## the gas-phase reaction BCl2(NHiPr) → BCl2(NH2) + propene
ωB97M(2)//PBE0-D3(BJ) results
remark: not checked against measurements
ΔH_298K for the reaction: 78.5 kJ/mol

## pseudomorphic Mo on bare cubic TaN(100)
rev-vdW-DF2 results
remark: the same calculation in r2SCAN+rVV10 missed its lab check on wetting; includes a change of the substrate itself; a soft, vacancy-free slab, unlike the real crystal; the slab's layers can slide, which moves energies by 0.2 eV
layer-resolved formation energy per atom, ML 3, relative to unstrained bulk metal: 0.13 eV

## hafnium oxide in Pca21, orthorhombic, Ta dopant on a Hf site, spin magnetic moments of 0 and 1 μB in charge states +1 and 0, respectively
HSE06 results
remark: from an extrapolated curve; such barriers missed their lab check, and real ones can be far lower
ΔEb for electron capture, q = +1 (classical, from potential energy curves along the configuration coordinate): 0.09 eV

## iridium in Fm-3m, cubic, interstitial H atom, other low-energy H position, CN = 4 (Ir), 1.67 Å to the nearest regular Ir lattice site
r2SCAN results
lowest of the three local vibrational mode energies of H (host atoms fixed): 163 meV
second-lowest of the three local vibrational mode energies of H (host atoms fixed): 163 meV
energy of the highest of the three local vibrational modes of H in a frozen host lattice: 163 meV

## wurtzite AlN with 2.08% Hf on the cation sublattice and 2.08% C on the anion sublattice, zero pressure, one Al47HfCN47 SQS, single-domain state
HSE06 results
remark: not checked against measurements
elastic tensor component C11: 399 GPa
elastic tensor component C12: 144 GPa
elastic tensor component C13: 110 GPa
elastic tensor component C33: 366 GPa
elastic tensor component C44: 123 GPa

## AlMe3 adsorbate on Ge(100)-(2×1) with every dimer atom carrying one Cl, coverage 0.78 per nm², reacted: split into AlC2H6Cl (with Cl from the surface, on Cl) and CH3 (on Ge), 1 Al-C bond opened
ωB97M-V//r2SCAN+rVV10 results
remark: not checked against measurements; counts from the monomer, though the vapour can be largely dimers; other products may be lower
adsorption energy of the reacted state relative to the gas-phase molecule (negative if exothermic): -1.97 eV

## gas-phase ion-pair formation e⁻ + AlH(NMe3) → Al(NMe3)⁺ + H⁻ + e⁻
ωB97M-V//ωB97X-D3(BJ) results
remark: not checked against measurements
0 K thermochemical threshold energy: 6.85 eV

## amorphous Si3N4 with surface densities of 4.3 NH2 and 4.3 NH per nm², reaction N-H* + PCl3 → N-PCl2* + HCl, in-plane cell area 1.16 nm², pressure of the gas 10 Pa
transition-state theory on r2SCAN+rVV10 results
remark: this method missed its lab check on sticking probabilities; its edge-sharing tetrahedra may be unusually reactive; one patch of a glass that a learned potential made; the adsorbed molecule has a nearly broken bond; the slab has a lower form
activation energy of the reaction from the adsorbed state, from the local Arrhenius slope at 250 °C: 0.37 eV
log₁₀ of the Arrhenius prefactor for the surface reaction starting from the adsorbed state, in s⁻¹, at 250 °C: 12.4
log10 k_fwd (k_fwd in s⁻¹, adsorbed reactant) at 250 °C: 8.8